{"compound": "Ga2SSeTe", "space_group": "Cm", "method": "SevenNet-0+D3(BJ) (machine-learned potential)", "formation energy [eV/atom]": -0.54}
{"compound": "MgIn₂As₂", "system": "(101̄0) surface slab, thickness ≈ 10 Å, indices referred to the ordered cell, Tl substituted for the outermost In", "method": "HSE06", "density of states within about 0.2 eV of the Fermi level [states/eV per atom]": 0.495}
{"compound": "Ba2CuSi3", "space_group": "Fmmm", "method": "PBEsol", "formation energy [eV/atom]": -0.47}
{"compound": "IrRhZnGa (110) surface", "space_group": "F4̄3m", "system": "8.5 Å thick film", "method": "HSE06", "calculated band gap [eV]": 0.00}
{"compound": "Zr₂TaC₂N (112̄0) surface", "space_group": "P3m1", "system": "8.1 Å thick film", "method": "MS-PBEl", "density of states within about 0.2 eV of the Fermi level [states/eV per atom]": 0.347}
{"compound": "IrAl₂ (101̄0) surface", "space_group": "P6̄2m", "system": "12.3 Å thick film", "method": "HISS", "remark": "doubtful: it includes the strain energy of another functional's geometry", "surface energy [J/m2]": 2.16}
{"compound": "Co₃Pd₃HfGe₄", "space_group": "Pm", "method": "HSE06", "calculated band gap [eV]": 0.00}
{"compound": "YTe₂", "space_group": "P4/nmm", "system": "neutral Te-on-Y antisite defect, 24-atom supercell", "method": "r²SCAN+rVV10", "remark": "doubtful: the cell's symmetry or starting geometry may have kept it from a lower structure", "density of states within about 0.4 eV of the Fermi level [states/eV per atom]": 0.307}
{"compound": "Zn3S2Se", "space_group": "Pm", "system": "neutral Zn vacancy (site 6 of 6), 24-atom cell", "method": "r²SCAN", "calculated widest gap near the Fermi level [eV]": 2.428, "calculated gap between filled and empty levels [eV]": 0.000}
{"compound": "Cd₂HgS₃ (100) surface", "space_group": "Cmc2₁", "system": "6.2 Å thick film", "method": "PBEsol", "ionization potential [eV]": 5.89}
{"compound": "HfPd2Au6", "space_group": "C2/m", "method": "MACE-MPA-0 (machine-learned potential)", "bulk modulus [GPa]": 143}
{"compound": "GdRhSi (110) surface", "space_group": "Pnma", "system": "7.3 Å thick film", "method": "optPBE-vdW", "remark": "doubtful: it includes the strain energy of another functional's geometry", "surface energy [J/m2]": 1.70}